First-principles data

Zr3MnAl3Si2 (P-62m) was studied in N12, where its calculated band gap equals 0.00 eV.

Within PBEsol, a (100)-oriented surface of TaRuRhGa (I-4m2, #119) (4.1-Å-thick slab) is found to have a calculated band gap of 0.00 eV.

Within r2SCAN+D3(BJ)-ATM, a (110)-oriented surface of Mg2ZnN2 (I4/mmm, #139) (8.8-Å-thick slab) is found to have a calculated band gap of 1.28 eV.

A sheet of Li2PtBr6 (P-31m) (3 layers) was studied in HSE06+D3, where its calculated band gap equals 2.97 eV.